Calculated properties

formula, space group, case, theory, remark, result
MgO, Fm-3m, "Sc on Mg's site next to interstitial H, charge +1, spin 1/2, about C3v symmetry, nucleus: O with 1 H at 1.74 Å and 6 Mg at 2.09 to 2.19 Å, 1.74 Å from the atom with the most spin", HSE06, this charge is never the stable one, isotropic hyperfine interaction with the oxygen-17 nucleus -108 MHz; A_dip(¹⁷O) (A∥ = A_iso + 2A_dip) -27.5 MHz; ¹⁷O NQCC -1.76 MHz; EFG asymmetry (V_xx − V_yy)/V_zz 0.00; spin density integrated over the atom's Voronoi cell 0.166 electrons; net s-electron spin within the atom's projector augmented-wave sphere 0.013 electrons
clean (111) facet of bixbyite-structured Y2O3, -, "C atom (in C3H9Si; bonded to 3 H and Si, and to Y of the surface) of reacted SiMe3Cl (split into C3H9Si (on O and Y) and Cl (on Y)), adsorbed at an areal density of 0.52/nm²", r2SCAN ΔSCF on r2SCAN+rVV10 geometries, not checked against measurements; other products may be lower, "ΔBE(C 1s) vs. C bonded to 3 H and 1 Si in Me3SiCl(g) -0.52 eV; initial-state effect on the C 1s CLBE shift, referenced to C bonded to 3 H and Si in SiMe3Cl vapor 0.61 eV; final-state component of the C 1s XPS shift relative to C with 3 H and Si neighbors in gaseous chlorotrimethylsilane -1.13 eV"
Ru(CO)4 adsorbed on Ru/Si-terminated CsCl-type RuSi(110) precovered with 4.1 I per nm², -, slab cell with a surface area of 0.97 nm², rev-vdW-DF2, -, "net charge of the adsorbed species by Bader analysis -0.47 e; work function change upon adsorption, ΔΦ 0.73 eV; highest harmonic wavenumber of the adsorbate 2015 cm⁻¹"
amorphous indium gallium oxide with an atomic In:Ga ratio of 2:1, -, "O atom (bonded to 4 In at 2.11 to 2.28 Å), quenched structure 6, no defects", r2SCAN, "such values missed their lab check; a learned potential made the glass; the sign means little, as η is near 1", ¹⁷O quadrupole coupling constant (C_Q) 1.98 MHz; electric-field-gradient (EFG) asymmetry η 0.96
tetragonal (P42/nmc) Hf0.5Zr0.5O2 with Al on 6.25% of the cation sites and Ta on 6.25% of the cation sites, -, "clamped to the polar phase's (001) plane at 0% biaxial strain, in its own lowest orientation, one quasi-random Hf14Zr14Al2Ta2O64 cell", r2SCAN+rVV10, "not checked against measurements; the tetragonal cell is distorted, and is tetragonal only on average", one third of the trace of the optical dielectric tensor 4.83
H-terminated Si(100)-(2×1) with one H per dimer atom, -, "reaction Si-H* + Pt(acac)2 → Si-Pt(acac)* + Hacac (ligand exchange on a hydrogen-ended surface), A_cell = 1.18 nm²", HSE06-D3(BJ)//r2SCAN+rVV10, "its k-points omit Γ, so the gap may be too wide", "calculated electronic gap of the thin slab model with its surface states prior to the reaction step 2.12 eV; E_HOMO (slab, vs. vacuum, before reaction) -5.50 eV; E_LUMO of the slab vs. vacuum (before the step) -3.38 eV; calculated post-reaction bandgap of the thin slab with surface states included and any volatile product desorbed 1.92 eV; highest occupied level of the slab relative to the vacuum level after the reaction and removal of any gaseous product -4.70 eV; slab ε_LUMO referenced to the vacuum level (after the step, any evolved gas removed) -2.78 eV"
amorphous 3:1:1 indium-gallium-zinc oxide, -, "O atom (neighbours Ga at 1.86 Å (which has 4 O), Ga at 2.09 Å (4 O), In at 2.17 Å (6 O), In at 2.33 Å (6 O); 2.36 Å from the defect) at an O vacancy (charge 0; the missing O was bonded to 1 In and 2 Ga; nearest metals In at 1.5 Å, Ga at 1.6 Å, Ga at 2.4 Å, Zn at 2.7 Å and In at 3.4 Å)", r2SCAN, not checked against measurements; a learned potential made the glass; with the core hole its sign may differ, initial-state oxygen 1s core-electron binding energy minus its mean value in the film without defects 0.57 eV; defect-induced initial-state shift in the O 1s binding energy of the same atom 0.37 eV
clean α-Al2O3(0001) surface, -, "surface Al atom (bonded to 3 O, and to F of the adsorbate; 0.3 Å above the adsorbate-free surface's top heavy atom; one of 3 alike) beside the adsorbed product of the step WF5* → WF4* + F* (earlier: WF6 dissociates at its bond to F), adsorbed at an areal density of 0.73/nm²", PBEsol ΔSCF on r2SCAN+rVV10 geometries, "its lab check passed, but had no case like this; its calibration, in a metal, may not carry over; the product may have lower forms", "E_B(Al 2p3/2) (adsorbate-free surface E_vac = 0, calibrated to one experimental line) 79.26 eV"
interstitial platinum within the layer of free-standing single-layer 2H-MoTe2, -, -, dielectric-dependent range-separated hybrid r2SCAN, -, favoured charge state q for E_F in the middle of the gap 0.00 e; upper end of the range of stable charges 1 e; minimum stable charge state -1 e
amorphous indium zinc oxide with an atomic In:Zn ratio of 1:5, -, "O atom (bonded to 2 In and 2 Zn; 3.59 Å from the defect) at interstitial H (charge -1; as a hydroxyl; nearest metals Zn at 2.5 Å, Zn at 2.5 Å, Zn at 2.6 Å, Zn at 2.7 Å and In at 2.9 Å)", LAK on r2SCAN geometries, "such values missed their lab check; a learned potential made the glass; it may ionize in a larger cell; metals trap two of the electrons, and in HSE06 such forms are almost never as stable as charge +1; includes a lasting rearrangement of the glass", ¹⁷O quadrupole coupling constant (C_Q) 2.60 MHz
polar Pca2₁ Hf0.5Zr0.5O2 with cation-site fractions of 3.12% Ge and 3.12% Ti, -, "stress-free cell, one SQS of composition Hf15Zr15GeTiO64, uniform +P to -P reversal, polar ↔ spacer layers", HSE06 on r2SCAN+rVV10 geometries, another path to the same state is lower, calculated VBM–CBM gap (at the transition state) 5.15 eV
TiC, Fm-3m, "S trapped at a vacancy of Ti, S next to 5 Ti and 6 C, host C displaced off the lattice sites", PBEsol on rescaled r2SCAN geometries, "not checked against measurements; the lowest interstitial has a host atom off its site, which may take a high barrier to reach; in the undisturbed crystal it would dissolve less, bind to vacancies much more strongly and perhaps move faster; the lone vacancy reconstructs, with host C displaced off the lattice sites", "ZPE-uncorrected E_bind(S_i–vacancy) with attraction taken as positive 3.32 eV; trapping energy of interstitial sulfur at the vacancy (positive if trapping is favourable, including r2SCAN zero-point energy) 3.32 eV"
"one Cl atom on suspended monolayer hexagonal BN with a single B vacancy, its 3 rim atoms substituted with O", -, -, rev-vdW-DF2 on r2SCAN+rVV10 geometries, barely checked against measurements, "BE at the most stable site (vs. gas-phase atom, positive if bound) 0.73 eV; relative energy at the most stable site, ½ Cl2 reference 0.69 eV; deepest-site energy with respect to the adsorbed atom on the undefected layer 0.01 eV"
I loss from SiH2I2* to give SiH2I* and I* on the Si-terminated (111) facet of NiSi2 already carrying 8.7 Cl adatoms per nm², -, slab cell with a surface area of 1.15 nm², harmonic transition-state theory on optB88-vdW//rev-vdW-DF2, "the same calculation in rev-vdW-DF2 missed its lab check on clean surfaces' barriers; the barrier may be too high, as the path starts above the reactants' lowest state; the surface itself rearranges; the layer rearranges into a higher form than its reference, and a lower one may exist", log10 of the unblocked reaction probability per gas-surface encounter at 300 °C (no blocking by the layer) -23.1
bare (10-10) facet of AlN, -, "band of the antisymmetric Al-N stretch of N bonded to three Al and Hf (mixed with the Hf-N stretch of N bonded to three Al and Hf; the highest in wavenumber of 3 such; one mode per cell) at the reacting site after the step Hf(NMe2)4 → Hf(NMe2)3* + NMe2*, 0.9 nm² per periodic cell", r2SCAN+rVV10, the product may have lower forms, d_avg of the bonds involved in the stretching mode 1.883 Å; longitudinal interatomic force constant (Cartesian IFC) of the bond 8.6 eV/Å²; relative contribution of the named vibration to the band 67 %
a single Ir adatom on Pt(111) under 1.5% of biaxial compression, -, -, r2SCAN+rVV10, this method missed its lab check on metal adatoms; the program warned about an electronic state, adsorption energy relative to the free atom (negative = bound) -4.773 eV
Rh(acac)3 on Rh(211) precovered with 5.6 × 10¹⁴ O atoms/cm², -, "1.78 nm² cell, acac: acetylacetonate", rev-vdW-DF2, this method missed its lab check on clean surfaces, ΔE_ads (negative for stable adsorption) -1.47 eV; adsorption energy penalty vs. the clean surface (positive = weaker binding) 1.36 eV
monoclinic HfO2, P21/c, "barium on the hafnium site neighboring the fluorine interstitial (Ba(Hf)–F(i)), charge 0, spin 1/2, about C1 symmetry, nucleus: O with 3 Hf at 2.06 to 2.18 Å and 1 Ba at 2.52 Å, 4.79 Å from the atom with the most spin", HSE06, "a lower, rearranged state exists", site-projected net spin of p character (PAW sphere) 0.012 electrons
amorphous indium zinc oxide with an atomic In:Zn ratio of 1:2, -, "O atom (bonded to 2 In and 2 Zn; 3.94 Å from the defect) at interstitial H (charge -1; as a hydroxyl; nearest metals Zn at 2.4 Å, Zn at 2.5 Å, In at 2.9 Å, Zn at 3.0 Å and In at 3.1 Å)", LAK on r2SCAN geometries, "such values missed their lab check; a learned potential made the glass; it may ionize in a larger cell; metals trap two of the electrons, and in HSE06 such forms are almost never as stable as charge +1; includes a lasting rearrangement of the glass", ¹⁷O quadrupole coupling constant (C_Q) 2.37 MHz
an O vacancy near the interface of Al2O3 on Ga-terminated GaAs(001), -, "0.1 Å into the amorphous Al2O3 from interface 2, the lower cation-terminated (001) face of GaAs against Al2O3, at a site bonded to 1 Al + 2 Ga", HSE06, one site in one model; a metastable level; a lower structure may be missing; this method missed its lab check; includes rebonding, vertical charge transition level above the GaAs VBM (charge +2 → +1) 1.39 eV; energy gained by relaxing the defect in charge state +1 from the geometry of charge state +2 0.67 eV; configuration-coordinate difference ΔQ between the +2 and +1 charge states 15.1 amu^½ Å
cubic intermetallic IrAl, Pm-3m, "vacancy-mediated lithium diffusion, Al-site substitutional–vacancy pair, vacancy also on the Al site", RPBE on r2SCAN geometries, the same calculation in r2SCAN missed its lab check; may not be converged with the cell's size; an upper bound, extrinsic diffusion activation energy (fixed vacancy concentration) 2.62 eV
splitting of surface-bound SiFN(CH3)2 into surface-bound SiN(CH3)2 and one fluorine adatom on the molybdenum/silicon-terminated (110) face of tetragonal MoSi2, -, -, rev-vdW-DF2, this method missed its lab check, activation energy from the adsorbed reactant 0.80 eV
bare Cu(111), -, "surface Cu atom (bonded to 9 Cu, and to C of the adsorbate; 0.2 Å above the adsorbate-free surface's top heavy atom; one of 2 alike) beside intact adsorbed RuCpEt(CO)2, coverage 1.14 per nm²", r2SCAN on r2SCAN+rVV10 geometries, -, Bader charge on Cu in the ground state 0.07 e; atoms-in-molecules (AIM) charge on Cu with the core vacancy present and its charge counted 0.54 e
Ta(110) with 0.8×10¹⁴ Cl/cm² on its terrace, -, "etch step *TaCl + *Cl → TaCl2(g) (the Ta is an adatom, and takes Cl from the terrace), 1.23 nm² slab cell", rev-vdW-DF2//r2SCAN+rVV10, not checked against measurements; the open-shell product is less sure; the product is barely a minimum, reaction energy of the product desorption step 5.57 eV